the reaction CH3NC(CH3)(O)NCH3* → Me-amd* + O* on Ni(111), Me-amd: N,N'-dimethylacetamidinate
functional: harmonic transition-state theory on rev-vdW-DF2
remark: this method missed its lab check on barriers
log10 of the forward rate constant in s⁻¹ (200 °C): 9.6
log10 of the forward rate constant in s⁻¹ (300 °C): 10.3
log10 of the forward rate constant in s⁻¹ (400 °C): 10.7
log10 of the backward rate constant in s⁻¹ (300 °C, per site at unit coverages): -2.2

Al(CH3)2BrCl* dissociation into Al(CH3)BrCl* and CH3* on the Al/Sc-terminated Al3Sc(111) surface
functional: r²SCAN+rVV10//rev-vdW-DF2
remark: this method puts whole depositions too far uphill
reaction energy (each species adsorbed separately): -0.44 eV

a-InGaZnO (In:Ga:Zn = 4:2:3), Ga atom (bonded to 4 O; 2.92 Å from the defect) at interstitial H (charge -1; as a hydroxyl; nearest metals Ga at 2.4 Å, Zn at 2.5 Å, Ga at 2.8 Å, Ga at 2.9 Å and In at 3.0 Å)
functional: r2SCAN meta-GGA
remark: such values missed their lab check; a learned potential made the glass; it may ionize in a larger cell; metals trap two of the electrons, and in HSE06 such forms are almost never as stable as charge +1; includes a lasting rearrangement of the glass; the sign means little, as η is near 1
quadrupole coupling C_Q of ⁷¹Ga: 9.9 MHz
field-gradient asymmetry η: 0.96

OH⁻ + SO2F fragmentation channel in DEA to gaseous FSO3H, parent molecule: fluorosulfonic acid
functional: PBE0-D3(BJ)//ωB97X-D3(BJ)
remark: not checked against measurements
thermochemical threshold energy at 0 K: 2.20 eV

single gas-phase pair of neutral V and Se atoms, energies in the center-of-mass system, collision at zero impact parameter, lowest state found
functional: scalar-relativistic CCSD(T)
remark: not checked against measurements
distance of closest approach (at 1 eV): 1.696 Å
distance of closest approach (at 3 eV): 1.634 Å
distance of closest approach (at 10 eV): 1.489 Å
distance of closest approach (at 100 eV): 1.024 Å
distance of closest approach (at 300 eV): 0.784 Å
distance of closest approach (at 1000 eV): 0.543 Å

amorphous Al2O3 with 7.2 OH per nm², O atom (bonded to C and Hf, and to Al of the surface; O-C 1.42 Å, O-Hf 2.23 Å, O-surface Al 1.78 Å) of intact adsorbed Hf(OMe)4, coverage 0.90 per nm²
functional: r²SCAN ΔSCF on r²SCAN+rVV10 geometries
remark: not checked against measurements; one small patch, and a learned potential made the glass; the surface is metastable, as it has a lower form; partly dissociated, with a bond stretched by over 18%; a bond of the surface opens
core-level O 1s binding-energy shift (relative to O bonded to C and Hf in gaseous Hf(OMe)4): 0.21 eV
initial-state part of the O 1s shift (relative to O bonded to C and Hf in gaseous Hf(OMe)4): 0.85 eV
final-state (screening) part of the O 1s shift (relative to O bonded to C and Hf in gaseous Hf(OMe)4): -0.64 eV

gaseous Ru(acac)2⁻, doublet, anion of: bis(acetylacetonato)ruthenium
functional: ωB97X-D3(BJ)
Ru-O distance (center to ligand): 2.029 Å
smallest O-Ru-O angle: 87 degrees
largest O-Ru-O angle: 180 degrees

AlN (wurtzite), Sc content 16.7% of all cation sites, adjacent basal planes filled in turn by Sc, zero stress, Al40Sc8N48 supercell, homogeneous polarization switching via the layered hexagonal phase
functional: DFT (PBEsol)
remark: the same calculation in r2SCAN+rVV10 missed its lab check; real films switch at far lower fields
intrinsic coercive field from the path's steepest slope (forward): 20.3 MV/cm
intrinsic coercive field from the path's steepest slope (backward): 20.2 MV/cm

hydroxylated monoclinic ZrO2(-111), with 4.5 bridging OH per nm², HfCl4 adsorbed on a full inhibitor layer of acetylacetone (enol) (bound by Hacac + OH* → C5H7O2* + H2O; 3.0 per nm²), 1.33 nm² cell, gas at 10 Pa
functional: transition-state theory on optB88-vdW//r²SCAN+rVV10
remark: not checked against measurements; the adsorbed precursor has a lower state, perhaps behind a barrier; with estimated vibrations
log10 of the equilibrium fractional coverage by the intact molecule, ignoring reactions (250 °C): -8.7

the reaction Si3H8* + Cl* → SiH3SiH2SiH2* + HCl* on Si-terminated C54-TiSi2(111) precovered with 10.3 Cl per nm², 1.36 nm² cell
functional: harmonic transition-state theory on rev-vdW-DF2
remark: this method missed its lab check on clean surfaces' barriers; the surface itself rearranges; the layer rearranges into a lower form than its reference; an adsorbed state may be short-lived; the layer has a lower arrangement that the search missed; the barrier may be too high, as the path starts above the reactants' lowest state; may include a further rebuilding of the surface
log10 of the backward rate constant in s⁻¹ (300 °C, per site at unit coverages): -6.8

a-InGaZnO (In:Ga:Zn = 1:3:6), Zn atom (bonded to 4 O; 3.09 Å from the defect) at interstitial H (charge +1; as a hydroxyl; nearest metals Zn at 2.4 Å, Ga at 2.4 Å, Ga at 2.5 Å, Ga at 2.5 Å and Zn at 2.6 Å)
functional: r2SCAN meta-GGA
remark: such values missed their lab check; a learned potential made the glass; includes a lasting rearrangement of the glass
quadrupole coupling C_Q of ⁶⁷Zn: -17.2 MHz
field-gradient asymmetry η: 0.62

gas-phase protolysis CoCp2 + N2H4 → Co(NH2NH)Cp + CpH
functional: transition-state theory with Eckart tunneling on PW6B95-D3(BJ)//ωB97X-D3(BJ)
remark: the same calculation in ωB97M-V missed its lab check on rates
log10 of the rate constant in cm³ molecule⁻¹ s⁻¹ (100 °C, high-pressure limit): -32.5
log10 of the rate constant in cm³ molecule⁻¹ s⁻¹ (200 °C, high-pressure limit): -28.6
log10 of the rate constant in cm³ molecule⁻¹ s⁻¹ (300 °C, high-pressure limit): -26.0
log10 of the rate constant in cm³ molecule⁻¹ s⁻¹ (400 °C, high-pressure limit): -24.1

bare NiAl(110), O atom (bonded to C, and to 2 Al of the surface) of intact adsorbed HCHO, coverage 1.08 per nm²
functional: r²SCAN on r²SCAN+rVV10 geometries
Bader charge of O (ground state): -1.43 e
Bader charge of O (with the core hole, counting its charge): -0.89 e
adsorbate's gain of Bader electrons with the core hole (which overstates the charge transfer): 0.51

bond scission CH3OH(a) → CH3O(a) + H(a) on Mo(110) with an ethylbenzene adlayer of 1.7 molecules/nm², 1.75 nm² cell, PhEt: ethylbenzene
functional: RPBE//rev-vdW-DF2
remark: not checked against measurements; the search may have missed a lower arrangement of the layer
reaction energy (each species adsorbed separately): -1.35 eV

CH4 adsorbate on the (101) surface of α-cristobalite SiO2 with a single silanol coverage of 4.9 per nm², adsorbed without dissociation, 0.61/nm²
functional: CCSD(T)-corrected RPA+rSE//r²SCAN+rVV10
remark: this method missed its lab check
adsorption energy (negative if bound): -0.14 eV

gas-phase dissociative ionization e⁻ + InMe(iBu) → InMe⁺ + iBu + 2 e⁻
functional: CCSD(T)//ωB97X-D3(BJ)
remark: not checked against measurements
thermochemical threshold energy at 0 K: 8.37 eV

TS for the homogeneous vapor-phase exchange of ligands that converts Ir(CH2CHCH2)(CO)3 and AlH3 into IrH(CO)3 and AlH2(CH2CHCH2), on the S = 0 spin surface
functional: ωB97X-D3(BJ)
Al-C distance (forming bond): 2.61 Å
Al-C Mayer bond order (forming bond): 0.31

aqueous conversion of [CrO2(O2)(OH)]⁻ (roughly trigonal bipyramidal, singlet, ligand bound by 2 O) to [CrO3(HO2)]⁻ (tetrahedral, singlet, ligand bound by 1 O, protonated at O), balanced by liquid water; ligand, in any protonation state: peroxide
functional: PBE0-D3(BJ)/SMD//B3LYP-D4 with no outer waters
remark: not checked against measurements
standard Gibbs energy change at 25 °C: 7.6 kJ/mol

the gas-phase reaction Mo(EtCp)2H2 → Mo(EtCp)H2 + EtCp
functional: a collision-limit estimate on CCSD(T)//PBE0-D3(BJ)
remark: not checked against measurements; a ground state's spin is unsure
log10 of an upper bound on the high-pressure rate constant in s⁻¹ (200 °C): -33.9
log10 of an upper bound on the high-pressure rate constant in s⁻¹ (300 °C): -23.8
log10 of an upper bound on the high-pressure rate constant in s⁻¹ (400 °C): -16.7

[MoO2Cl(OH)(H2O)2] in aqueous solution, S = 0 state in an octahedral environment
functional: B3LYP-D4/C-PCM with 12 explicit outer waters
mean bond length from Mo to Cl: 2.460 Å
mean bond length from Mo to oxo: 1.713 Å
mean bond length from Mo to hydroxide: 1.887 Å
mean bond length from Mo to water: 2.234 Å
number of hydrogen bonds donated to the outer waters: 5
number of hydrogen bonds accepted from the outer waters: 3

phosphosilicate glass with one P to eight Si (modelled as Si32P4O74), reaction Si-O + H2 → Si-H + H-O of one molecule with one Si-O bond, at one 1.62 Å bond picked as typical, with the attacked Si bonded to 4 O, and the leaving O to 2 Si at an angle of 137° to the bond, before the molecule comes
functional: r²SCAN+rVV10
remark: the glass is a bond-switching model
Bader charge of the attacked Si: 3.26 e
Bader charge of the leaving O: -1.63 e

single gas-phase pair of neutral La and Lu atoms, zero of energy at infinitely separated atoms, lowest electronic state obtained
functional: scalar-relativistic MP2
remark: not checked against measurements; far from CCSD(T), as second order isn't enough
interaction energy (1.6 Å apart): 22.37 eV
interaction energy (1.8 Å apart): 9.118 eV

dangling bond on an N atom bonded to three Ga, near Si3N4/polar-GaN interfaces, 0.8 Å into the GaN from interface 2, the N face, (000-1), of GaN against Si3N4, total charge 0, reaction: N-H + H′2 → N-H′ + HH′
functional: HSE06 hybrid DFT
remark: one path at one site in one model; an end point may not be fully relaxed; more than one step, with one saddle converged; the path dips below its start; not checked against measurements
forward barrier: 0.86 eV

substitutional chlorine impurity (Cl_O) in low-density (5.53 g cm⁻³) amorphous InGaZnO4, where the host O had bonds of 1.86 Å to Ga, 1.96 Å to Zn and 2.11 Å to In
functional: HSE06 (relaxed in HSE06)
remark: a learned potential made the glass; not checked against measurements; one site in one model
reaction energy of filling the O vacancy (negative if favourable) (from ½Cl2, charge 0 when empty and +1 when filled, Fermi level at the conduction band minimum): -2.28 eV
reaction energy of filling the O vacancy (negative if favourable) (from ½Cl2, charge +2 when empty and +1 when filled, Fermi level at the conduction band minimum): -2.52 eV

ordinary near-interface As–As bond in Al2O3/In0.5Ga0.5As(001) (As-terminated substrate), 1.2 Å into the In0.5Ga0.5As from interface 1, the upper As-terminated (001) face of In0.5Ga0.5As against Al2O3, total charge 0, reaction: among the atoms of As-As + H2O, a step that breaks As-Al and O-H and forms As-H
functional: r2SCAN meta-GGA
remark: one path at one site in one model; a more direct path may be much lower; not checked against measurements
forward barrier: 0.43 eV
reverse barrier: 1.01 eV

a-InGaZnO (In:Ga:Zn = 3:1:2), O atom (bonded to 1 In and 2 Ga at 1.84 to 2.18 Å), pristine structure from quench run 3
functional: r²SCAN with semicore states
remark: such values missed their lab check; a learned potential made the glass
quadrupole coupling C_Q of ¹⁷O: 5.02 MHz

gas-phase electron-impact dissociative ionization e + WF4Cl → WF3Cl⁺ + F + 2e
functional: B2GP-PLYP-D3(BJ)//ωB97X-D3(BJ)
remark: not checked against measurements
thermochemical threshold energy at 0 K: 13.34 eV

water attack on cluster-modeled SiO2 (Si(OSiH3)(OH)F-OSiH3) with Si-O bond rupture in aqueous solution, associative route in pure H₂O, 3 explicit waters in addition to the reactants
functional: ωB97M-V/SMD//B3LYP-D4
remark: this method missed its lab check
electronic energy of the product complex relative to the separated reactants: -34.0 kJ/mol

polar orthorhombic (Pca21) HfO2 with Nb on 12.5% of the cation sites and N on 6.25% of the anion sites, stress-free, one quasi-random Hf28Nb4O60N4 cell, single domain, axis 1 the long one and 3 along the polarization as counted from fluorite
functional: DFT-LDA
remark: not checked against measurements
piezoelectric constant d33: -1.7 pm/V
piezoelectric constant d31: -2.0 pm/V
piezoelectric constant d32: -1.8 pm/V
piezoelectric constant d15: -2.8 pm/V
piezoelectric constant d24: 7.7 pm/V
piezoelectric constant d33,f of a clamped film (along c): -3.03 pm/V

HfN/Al0.67Sc0.33N/HfN stack in short circuit ((0001)-oriented wurtzite film, Hf-terminated (111) electrodes), 8-cation-layer monodomain film, minority cations ordered in zigzag chains, sharp interfaces, NaCl-type HfN electrodes strained to the film lattice, layer index increasing in the direction of the polarization
functional: r²SCAN+rVV10
remark: not checked against measurements
out-of-plane polar cation-anion offset in cation plane 7: 0.48 Å
out-of-plane polar cation-anion offset in cation plane 8: 0.45 Å

gaseous SbCl2(NMe2)
functional: PBE0-D3(BJ)
shortest Sb-Cl distance (centre to ligand): 2.347 Å
longest Sb-Cl distance (centre to ligand): 2.375 Å
Sb-N distance (centre to ligand): 1.989 Å
intrinsic atomic orbital charge on the central Sb: 1.09 e
Bader charge on the central Sb: 1.61 e

the reaction CH3C(O)2CHC(CH)O* → CH3C(O)2CHC(C)O* + H* on Ru(10-11)
functional: harmonic transition-state theory on rev-vdW-DF2
remark: this method missed its lab check on barriers
log10 of the forward rate constant in s⁻¹ (200 °C): 9.7
log10 of the forward rate constant in s⁻¹ (300 °C): 10.3
log10 of the forward rate constant in s⁻¹ (400 °C): 10.8
log10 of the backward rate constant in s⁻¹ (300 °C, per site at unit coverages): 4.7